The (11-20) surface of Nb2Ta2CN (space group P3m1) (film 4.7 angstroms in thickness) was studied in HISS (remark: doubtful: it includes the strain energy of another functional's geometry), where its surface energy γ equals 3.36 J/m2.

NbCoAl (space group Pnma) was studied in GGA-PBEsol, where its volume per atom equals 14.1 Å³ per atom.

Within r²SCAN, the (100) surface of Ga2PdIrLa (space group P4/nmm) (film 4.3 angstroms in thickness) is found to have an average distance from each atom to its closest neighbor of 2.583 Å, a slab thickness d between the centres of the outermost atoms of 3.048 Å and a shortest nearest-neighbor distance of 2.491 Å.

The (001) surface of WCuO4 (space group P21/c) (film 10.5 angstroms in thickness) was studied in GGA-PBEsol (remark: not the ground state), where its maximum spin magnetic moment on a single atom equals 0.608 μB, its DOS within ~0.2 eV of E_F equals 0.399 states/eV per atom and its spin polarisation near the Fermi level equals 2.16 %.

The (001) surface of Mn3P (space group Cmcm) (8.6 Å film) was studied in r²SCAN+rVV10 (remark: not the ground state), where its electron work function equals 3.89 eV.

Within GGA-PBEsol, AlAg4Au5 (space group P4/mmm) (remark: without LO-TO splitting) is found to have a highest optical phonon frequency at Γ of 277 cm⁻¹.

Rh substituting for Co in Cr2Co (space group I4/mmm) (1 in 9) was studied in v2-sregTM, where its DOS within ~0.4 eV of E_F equals 0.925 states/eV per atom.

Within SCAN0, SbTe (space group P-3m1) (remark: doubtful) is found to have a calculated largest gap near E_F of 0.426 eV and a calculated energy gap between occupied and unoccupied states of 0.426 eV.

The (010) surface of Hg2CdS2Se (space group Cmc21) (film 3.6 angstroms in thickness) was studied in PBEsol+D3(BJ), where its IP equals 5.32 eV.

N_S (next to 1 Cd and 3 Mg) in ordered Mg0.4Cd0.6S0.6Se0.4 (space group Cm) (sublattice concentration 1/9) was studied in r²SCAN+D4 (remark: doubtful: the moment doesn't fit the electron count, so bands are partly filled on this k-mesh), where its total magnetization of the cell equals 0.501 μB and its maximum spin magnetic moment on a single atom equals 0.129 μB.

Within optPBE-vdW, a (110)-oriented film of Pt2RhTi3 (film thickness ca. 8 Å, Miller indices {110} referred to the underlying tetragonal lattice) is found to have an electron work function of 4.45 eV.

Within HSE, the (11-20) surface of HgCaI2 (space group R-3m) (film 19.7 angstroms in thickness) is found to have an average distance from each atom to its closest neighbor of 3.251 Å, a slab thickness d between the centres of the outermost atoms of 18.45 Å and a shortest nearest-neighbor distance of 2.972 Å.

Within vdW-DF3-opt2, the (110) surface of NiHfGe (space group F-43m) (film 12.3 angstroms in thickness) (remark: doubtful: it includes the strain energy of another functional's geometry) is found to have a surface energy γ of 2.43 J/m2.

Within r²SCAN+SOC, a neutral Hf-on-Pt antisite (site 2 of 3) in Ca2HfPt4Ga3 (space group P-4m2) (30-atom cell, from the pure elements) (remark: doubtful: it includes the strain energy of another functional's geometry) is found to have an energy of formation of 1.66 eV.

Within LDA, PdPt5S12 (space group C2/m) (remark: doubtful: it includes the strain energy of another functional's geometry) is found to have an E_f of -0.55 eV atom⁻¹.

Within PET-OMat-S (machine-learned potential), Se_Zn (q = 0) (site 4 of 5) in ordered Hg0.375Zn0.625S0.375Se0.625 (space group P3m1) (48-atom supercell, elemental reference states) is found to have an energy of formation of 2.77 eV.

S_i (q = 0) in SnCdCu2S3Se (space group Cm) (32-atom simulation cell) was studied in HSE, where its calculated largest gap near E_F equals 0.976 eV and its calculated energy gap between occupied and unoccupied states equals 0.976 eV.

B_Be (q = 0) (11-fold site) in Be4B (space group P4/nmm) (in the boron-rich limit, using a cell of 40 atoms) was studied in LDA, where its energy of formation equals 1.02 eV.

Within r²SCAN, AlZnNb4C2 (space group P-6m2) is found to have a DOS within ~0.4 eV of E_F of 0.427 states/eV per atom.

Within r²SCAN+SOC, Pd6La2B (space group P-3m1) is found to have a DOS within ~0.2 eV of E_F of 0.263 states/eV per atom.

Within GGA-PBEsol, v_Zn (q = 0) (site 2 of 4) in Zn2MgSe2Te (space group P3m1) (48-atom supercell, elemental reference states) (remark: doubtful) is found to have an energy of formation of 2.55 eV.

The (010) surface of La5CoAu2 (space group Pbam) (12.4 Å film) was studied in r²SCAN, where its surface energy γ equals 0.81 J/m2.

A (100)-oriented film of Pd7ScGe2 (film thickness ~8 Å, plane indexed on the ordered lattice) was studied in HSE, where its calculated bandgap energy equals 0.00 eV.

Within HISS, Zn2Si33C35 (space group R3) (two widely spaced dopants) (remark: doubtful: the run may have ended in a false, metastable or unconverged electronic or spin state) is found to have a calculated energy gap between occupied and unoccupied states of 0.000 eV.

The (100) surface of KNa2CrO4 (space group I-42m) (8.6 Å film) was studied in HSE, where its electron affinity equals 3.43 eV.

Al4Ir5Mo (space group P4/mmm) was studied in GGA-PBEsol (remark: without LO-TO splitting), where its highest optical phonon frequency at Γ equals 449 cm⁻¹.

Within LDA, the (11-20) surface of Au2GeSb (space group R-3m) (film 4.0 angstroms in thickness) (remark: doubtful: it includes the strain energy of another functional's geometry) is found to have a surface energy γ of 0.82 J/m2.

Within r²SCAN, La4N2O3 (space group C2/m) is found to have an E_f of -2.63 eV atom⁻¹.

The (11-20) surface of CdAl4Sb4S (space group R3m) (8.7 Å film) was studied in mBEEF (remark: doubtful: it includes the strain energy of another functional's geometry), where its surface energy γ equals 0.58 J/m2.

Within r²SCAN, the (001) surface of FeSeS (space group P213) (film 5.5 angstroms in thickness) is found to have an IP of 5.08 eV.

V_Hf (q = 0) in Nb2HfTi2C5 (space group R3m) (40-atom simulation cell) was studied in OFR2, where its DOS within ~0.4 eV of E_F equals 0.282 states/eV per atom.

Within GGA-PBEsol, Al_Ru (q = 0) (site 2 of 3) in Al3Ru5Ta2 (space group P-1) (30-atom simulation cell) is found to have a DOS within ~0.4 eV of E_F of 0.322 states/eV per atom.